DFT results

vdW-DF3-opt2 predicts that Al3N2As (P3m1, #156) (at the lattice parameters of Al3N2P) has a N(E) within ~0.4 eV of EF of 0.146 states/eV per atom. r2SCAN+D3(BJ) gives Hg3Ga3Te2SeI3 (P31m, #157) (remark: without LO-TO splitting) a highest-frequency Γ mode without LO–TO splitting of 256 cm⁻¹. GFN1-xTB (tight binding) gives SnSi2Ge3 (Cm, #8) (+1% biaxial strain parallel to (001)) (remark: without LO-TO splitting) a highest-frequency Γ mode without LO–TO splitting of 394 cm⁻¹. B3LYP+SOC predicts that SrN6 (Fddd) has a calculated energy gap of 5.30 eV.